Compound, Space group, System, Method, Density of states N(E) averaged over approximately E_F ± 0.4 eV [states/eV per atom]
Zr3Ti3Ge2Si, P31m, "neutral Ge vacancy, 27-atom cell", TM, 0.741